Crystal & Symmetry & System & Theory & Remark & Result \\
\hline
YCuMo2O8 & P-1 & - & DFT-PBEsol & - & polycrystalline transverse sound velocity 2.896 km s⁻¹; ΘD (elastic) 413.5 K \\
BaMgSb & I4/mmm & - & DFT (r2SCAN) & - & density of states N(E) averaged over approximately EF ± 0.2 eV 0.164 states/eV per atom \\
intermetallic NbAlCo4 & F-43m & - & DFT-PBEsol & - & theoretical band gap 0.00 eV \\
Sc3Te2Se & P-3m1 & - & rev-vdW-DF2 & - & atomic volume 23.4 Å³ per atom \\
HgZn4TeS4 & P1 & - & DFT-PBEsol & - & electron band mass 0.12 m0 \\
CsRbLiInH6 & P3m1 & -1.6% biaxial strain in the (0001) plane & PET-MAD-S 1.6 (machine-learned potential) & - & strain energy Es 1.228 meV per atom; average in-plane stress (tensile positive) -0.746 GPa \\
cesium lead zinc selenide Cs2PbZn2Se4 & C2/m & - & DFT (r2SCAN) & - & incompressibility 27 GPa \\
NaPSe2 & R-3m & - & PET-OMat-S (machine-learned potential) & - & elastic constant C44 22.43 GPa; Poisson's ratio (Voigt–Reuss–Hill average) 0.239; polycrystalline P-wave velocity 4.363 km s⁻¹; polycrystalline transverse sound velocity 2.555 km s⁻¹; ΘD (elastic) 300.4 K \\
CaY2SnN & P4/mmm & - & DFT (LDA) & - & atomic volume 20.9 Å³ per atom \\
titanium telluride TiTe3 & P21/m & at 4 GPa & HSE06+D3(BJ) & - & theoretical band gap 0.00 eV \\
Pb4Se2STe & Cmmm & - & SevenNet-l3i5 (machine-learned potential) & - & frequency of the lowest Γ-point optical mode (negative values denote imaginary frequencies) 28.86 1/cm \\
niobium titanium silicide NbTiSi & I4/mmm & - & HSE03 & - & theoretical band gap 0.00 eV \\
CuGaSTe & I212121 & - & PET-MAD-S 1.6 (machine-learned potential) & doubtful & Tr(κL)/3 at 300 K 6.626 W m-1 K-1; direction-averaged lattice contribution to the thermal conductivity at 300 K with every element isotopically pure 6.723 W m-1 K-1 \\
MgPb5SSe5 & P2/m & +4.5% biaxial strain in the (001) plane, other dimensions held & DFT-PBEsol & - & theoretical direct band gap 0.482 eV \\
WMoO6 & R3m & +1% uniaxial strain along [0001] & DFT-PBEsol & - & atomic volume 14.0 Å³ per atom \\
HfNi6Al & P4/mmm & - & DFT (LDA) & - & atomic volume 11.3 Å³ per atom \\
Ba2LaNbO6 & I4/m & - & r2SCAN+D3(BJ)-ATM & - & E_f -3.33 eV/atom \\
In4AsSb3 & Pmm2 & - & DFT (r2SCAN) & - & frequency of the lowest Γ-point optical mode (negative values denote imaginary frequencies) 39.98 1/cm; Tr(κL)/3 at 300 K 11.09 W m-1 K-1; direction-averaged lattice contribution to the thermal conductivity at 300 K with every element isotopically pure 11.12 W m-1 K-1 \\
Mg2TiO4 & C2/m & - & DFT-PBEsol & - & atomic volume 11.5 Å³ per atom \\
BaPbF4 & P4/mmm & - & PBEsol+D3 & - & atomic volume 18.1 Å³ per atom \\
potassium sodium lutetium fluoride K2NaLuF6 & I4/m & - & DFT (r2SCAN) & - & electron band mass 0.55 m0 \\
yttrium palladium silicide YPd5Si & P4/mmm & - & PET-OMAD-S (machine-learned potential) & - & incompressibility 151 GPa \\
In3P2N & I-4m2 & - & DFT (r2SCAN) & - & Tr(κL)/3 at 300 K 28.16 W m-1 K-1; in-plane (⊥ c) lattice thermal conductivity at 300 K 30.43 W m-1 K-1; direction-averaged lattice contribution to the thermal conductivity at 300 K with every element isotopically pure 28.25 W m-1 K-1 \\
CdHgZn3S5 & R3m & - & hybrid DFT (HSE06) & - & theoretical band gap 1.89 eV \\